First-principles data

crystal & system & theory & remark & 0 K dissociation energy [eV] \\
\hline
the gas-phase dissociation CoHCl⁻ → CoCl⁻ + H & - & ωB97M-V//ωB97X-D3(BJ) & not checked against measurements & 3.33 \\
gas-phase reaction WO2F2⁻ → WOF2 + O⁻ & - & ωB97M-V//ωB97X-D3(BJ) & not checked against measurements & 7.18 \\
gas-phase dissociation IrCp(C2Me2)⁺ → IrCp + MeC≡CMe⁺ & C2Me2: 2-butyne & ωB97M-V//ωB97X-D3(BJ) & not checked against measurements & 6.27 \\
gas-phase dissociation SiCl2(SMe2)⁻ (in loosely held pieces) → SiCl(SMe2)⁻ + Cl & - & ωB97M-V//ωB97X-D3(BJ) & not checked against measurements; a ground state's spin is unsure & 4.44 \\
gas-phase reaction WCl3(NH2)⁻ → WCl2(NH2) + Cl⁻ & - & ωB97M-V//ωB97X-D3(BJ) & not checked against measurements & 2.19 \\
the gas-phase dissociation IrO2⁻ → IrO⁻ + O & - & ωB97M-V//ωB97X-D3(BJ) & not checked against measurements & 6.84 \\
the gas-phase dissociation CuCp(NMe3)⁻ (in loosely held pieces) → Cu(NMe3) + Cp⁻ & - & ωB97M-V//ωB97X-D3(BJ) & not checked against measurements; the ion is at best metastable; a dipole-bound anion wouldn't show in this basis & 0.93 \\
the gas-phase dissociation SbCl2(OEt)⁺ → SbCl2⁺ + OEt & - & ωB97M-V//ωB97X-D3(BJ) & not checked against measurements; a structure keeps a stray imaginary mode; the ion is at best metastable & 1.73 \\
gas-phase dissociation Rh(acac)(C4H6)⁺ → Rh(acac)⁺ + 1,3-C4H6 & acac: acetylacetonato, ligand: butadiene & ωB97M-V//ωB97X-D3(BJ) & not checked against measurements & 2.68 \\
gas-phase dissociation SnCl3(NMe2)⁺ → SnCl2(NMe2)⁺ + Cl & - & ωB97M-V//ωB97X-D3(BJ) & not checked against measurements & 3.01 \\
the gas-phase dissociation C6F14⁺ → CF3CF2CFCF2CF2CF3⁺ (rearranged) + F & parent molecule: perfluorohexane & ωB97M-V//ωB97X-D3(BJ) & not checked against measurements & 2.36 \\
gas-phase reaction LaH2(NH2)⁻ → LaH(NH2) + H⁻ & - & ωB97M-V//ωB97X-D3(BJ) & not checked against measurements & 2.76 \\